adsorbed NO on unpassivated Si(100) with a p(2×2) buckled-dimer reconstruction, coverage 0.85 × 10¹⁴ cm⁻², molecular state
functional: r2SCAN+rVV10 in VASP
remark: this method missed its lab check
adsorption energy (negative if bound): -2.23 eV

a free-standing (001) film of 6 cation layers cut from non-polar orthorhombic (Pbcn) HfO2, indexed on a 4.9 × 5.7 × 5.2 Å cell, bare
functional: r2SCAN on r2SCAN+rVV10 geometries
remark: not checked against measurements
surface energy (mean of both faces): 1.80 J/m2
energy relative to the bulk monoclinic (P21/c) phase: 615.2 meV per cation
energy of the crystal that it was cut from relative to the bulk monoclinic (P21/c) phase: 92.7 meV per cation
magnitude of the difference between its faces' vacuum levels: 0.00 eV

gas-phase dissociation Pt(CO)2(SMe2) → Pt(CO)2 + Me2S
functional: B2GP-PLYP-D3(BJ)//ωB97X-D3(BJ)
remark: not checked against measurements
bond dissociation energy at 0 K: 0.85 eV

gas-phase ion-pair dissociation e⁻ + FeCl2(CO) → FeCl(CO)⁺ + Cl⁻ + e⁻
functional: ωB97M-V//ωB97X-D3(BJ)
remark: not checked against measurements
thermochemical threshold energy at 0 K: 8.16 eV

sapphire (aluminium oxide), Pd_Al center
functional: r2SCAN with HSE06 band edges
remark: less sure for a partly filled d or f shell; the host's gap may be too narrow
transition level above valence band (+1/0): 3.21 eV
transition level below conduction band (+1/0): 4.90 eV
transition level above valence band (0/-1): 3.91 eV
transition level below conduction band (0/-1): 4.20 eV
transition level above valence band (-1/-2): 6.04 eV
transition level below conduction band (-1/-2): 2.07 eV

amorphous InGaZnO4 (cooled at 270 K/ps), In atom (neighbours O at 2.16, 2.20, 2.21, 2.28 and 2.47 Å; H at 1.73 Å; nearest metal Zn at 2.81 Å; 1.73 Å from the defect) at an O vacancy holding two H (charge 0; as two H on metals; the missing O was bonded to 1 In, 1 Ga and 2 Zn; nearest metals Ga at 1.9 Å, Zn at 2.1 Å, Zn at 3.1 Å, In at 3.3 Å and In at 3.4 Å)
functional: HSE06 ΔSCF on r2SCAN geometries
remark: not checked against measurements; a learned potential made the glass; includes a lasting rearrangement of the glass
core-level In 3d binding-energy shift (relative to its element's mean in the defect-free film): -0.20 eV

bare Ru(0001) surface relative to amorphous HfO2 with 6.7 OH nm⁻², initial uptake of HfCl4 after the inhibitor (dimethylamino)trimethylsilane (100 Pa; a full layer wherever it stays), under 10 Pa of precursor
functional: transition-state theory on optB88-vdW//r2SCAN+rVV10 (no better than guessing on published processes)
remark: r2SCAN+rVV10 missed its lab check on sticking probabilities; first steps on ideal surfaces, not a film's selectivity; one patch of a glass that a learned potential made; the limits are for a further step that takes 1 s or no time; this approach missed its lab check on selectivity; uptake on HfO2 may be too high; uptake on Ru(0001) is rough
lower limit of log10 of the uptake rate on Ru(0001) over that on HfO2 (150 °C): -9.2
lower limit of log10 of the uptake rate on Ru(0001) over that on HfO2 (250 °C): -8.1
upper limit of log10 of the uptake rate on Ru(0001) over that on HfO2 (150 °C): -6.4
upper limit of log10 of the uptake rate on Ru(0001) over that on HfO2 (250 °C): -4.8

polar orthorhombic (Pca21) ZrO2 with Al on 6.25% of the cation sites and compensating vacancies on 1.56% of the O sites, in-plane cell vectors of the polar phase's (001) plane scaled by 0% biaxial strain, own orientation of lowest energy, one special quasi-random Zr30Al2O63 cell
functional: r2SCAN+rVV10
remark: not checked against measurements
energy relative to the polar Pca21 film: 0.0 meV per formula unit

amorphous 1:1:4 indium-gallium-zinc oxide, In atom (bonded to 6 O; 3.76 Å from the defect) at an O vacancy holding one H (charge -1; as H on metal; the missing O was bonded to 1 In and 3 Zn; nearest metals Zn at 1.6 Å, Zn at 1.8 Å, In at 2.0 Å, Zn at 2.1 Å and Zn at 3.5 Å)
functional: LAK on r2SCAN geometries
remark: such values missed their lab check, which had only other elements; a learned potential made the glass; it may ionize in a larger cell; metals trap two of the electrons, and in HSE06 such forms are almost never as stable as charge +1
quadrupole coupling C_Q of ¹¹⁵In: 177 MHz

rutile MgF2 (space group P42/mnm), W on Mg's site
functional: HSE06
remark: spin-orbit coupling matters here, and is left out; less sure for a partly filled d or f shell; the carriers may be the host's own; a charge may not be stable; the host's gap may be too narrow
transition level above valence band (+4/+3): 0.37 eV
transition level below conduction band (+4/+3): 9.10 eV
transition level above valence band (+3/+2): 1.72 eV
transition level below conduction band (+3/+2): 7.75 eV

gaseous ZnMe(CH2SiMe3), name: methyl(trimethylsilylmethyl)zinc
functional: ωB97M-V//ωB97X-D3(BJ)
C 2p share of the orbital emptied by vertical ionization: 87 %
C 2s share of the orbital emptied by vertical ionization: 4 %
share of the orbital emptied by vertical ionization that lies outside the free atoms' occupied shells: 4 %
root-mean-square radius of the orbital emptied by vertical ionization: 2.3 Å

copper at the Σ3 (112)[1-10] symmetric tilt grain boundary in fcc iridium, one impurity atom per 0.72 nm²
functional: RPBE
remark: only its sign in r2SCAN was checked against measurements
Rice-Wang change in the work of separation per solute atom (negative if embrittling) (solute at its most stable site on either fracture surface): -0.72 eV

amorphous gallium zinc oxide with an atomic Ga:Zn ratio of 1:1, Ga atom (with a share of the trapped electrons; neighbours O at 1.88, 1.90 and 1.94 Å; nearest metal Ga at 2.36 Å; 1.5 Å from the defect) at an O vacancy (charge 0; the missing O was bonded to 3 Ga; nearest metals Ga at 1.5 Å, Ga at 1.7 Å, Ga at 2.7 Å, Zn at 3.1 Å and Zn at 3.2 Å)
functional: LAK on r2SCAN geometries
remark: such values missed their lab check; a learned potential made the glass
quadrupole coupling C_Q of ⁷¹Ga: -29.5 MHz
field-gradient asymmetry η: 0.67

H3PO4-mediated Si–O bond scission in the SiO2 model cluster Si(OSiH3)(OH)2-OH in water, microsolvated by 3 extra waters, 1 mol/L etchant, associative route
functional: PBE0-D3(BJ)/SMD//B3LYP-D4
remark: this method missed its lab check
Gibbs energy of the reactant complex relative to the separated reactants (25 °C): 9.9 kJ/mol
Gibbs energy of the first transition state relative to the separated reactants (Si-O forms and H transfer, 25 °C): 48.4 kJ/mol
Gibbs energy of the intermediate relative to the separated reactants (adduct, 25 °C): 49.4 kJ/mol
Gibbs energy of the second transition state relative to the separated reactants (Si-O breaks, 25 °C): 54.0 kJ/mol
Gibbs energy of the product complex relative to the separated reactants (25 °C): 1.3 kJ/mol

N-doped 2H-MoSe2 (P63/mmc, 6.25% of Se sites substituted, 2.0×10²¹ cm⁻³), non-SOC calculation, bulk layered phase, ordered array of charge-neutral dopants, undoped lattice constants from r2SCAN+rVV10
functional: HSE06 on r2SCAN+rVV10 geometries
remark: not checked against measurements; its carriers are neither clearly free nor bound; the valence band edge is ill-defined
calculated mean energy of the impurity band in the gap (above the valence band edge): 0.26 eV
calculated bottom of the impurity band in the gap (above the valence band edge): -0.26 eV
calculated top of the impurity band in the gap (above the valence band edge): 1.40 eV
filling of the impurity band in the gap: 50 %
share on N of the impurity band in the gap: 10 %
share on N's neighbors of the impurity band in the gap: 60 %

orthorhombic tungsten monoboride, single-crystalline, specularity parameter p = 0, average over crystal orientations
functional: r2SCAN + a Boltzmann size-effect model
remark: not checked against measurements; its bulk resistivity comes from a calculation that missed its lab check
square-wire resistivity at 295 K (5 nm wide): 28.4 μΩ cm
square-wire resistivity at 295 K (10 nm wide): 20.6 μΩ cm
square-wire resistivity at 295 K (20 nm wide): 16.8 μΩ cm
square-wire resistivity at 295 K (50 nm wide): 14.6 μΩ cm